AcLuO3 in Cm by r²SCAN (remark: doubtful: the cell's symmetry or starting geometry may have kept it from a lower structure) → static εr 20.2